According to MACE-MPA-0 (machine-learned potential), BaCaIn₂O₂Sr₄ [I4/mmm] has a volume of 28.7 Å³ per atom.
At the GGA-PBEsol level, calcium aluminum oxide (Ca₃AlO) [Pm-3m] shows a computed band gap of 0.00 eV.
According to r²SCAN+D3(BJ)+SOC, barium calcium sulfide (Ba₃CaS₄) [Cmmm] has an energy of formation of -2.48 eV per atom.
At the HISS level, Pd₂AuIn intermetallic [P4/mmm] shows a computed band gap of 0.00 eV.
At the HSE level, HfSeTe [P3m1] (under 4.5 GPa) shows a density of states within about 0.2 eV of the Fermi level of 0.103 states/eV per atom.
According to r²SCAN, Al₂GaO₇P [Cm] has an energy of formation of -2.77 eV per atom.
According to PET-OMAD-S (machine-learned potential), scandium indium yttrium nitride (Sc₃In₂YN₆) [P2/m] has a volume of 12.2 Å³ per atom.
According to vdW-DF3-opt1, potassium zinc zirconium sulfide (K₂ZnZrS₄) [P2/m] has a mean electron mass of 0.50 electron masses.
At the DFT-LDA level, MgIr₃ intermetallic [Imm2] (under biaxial strain of -2.25% in the (001) plane) shows a computed band gap of 0.00 eV.
According to r²SCAN, Al₄AsP₃ [R3m] (under 4 GPa) (remark: without LO-TO splitting) has a top optical phonon of 487 cm⁻¹.
According to PET-OMAD-S (machine-learned potential), Zr3Al [P63/mmc] (remark: without LO-TO splitting) has a top optical phonon of 269 cm⁻¹.
According to GGA-PBEsol, Pt₂Si (diplatinum silicide) [I4/mmm] (under uniaxial strain of -2% in the [001] direction) has a density of states within about 0.2 eV of the Fermi level of 0.297 states/eV per atom, a mean Fermi velocity of 8.775 10⁵ m/s, a Drude plasma energy (mean over directions) of 6.983 eV, a Drude plasma energy (in the basal plane) of 6.028 eV, a Drude plasma energy (along c) of 8.581 eV and a resistivity times mean free path, ρλ (mean over directions) of 10.78 10⁻¹⁶ Ω m².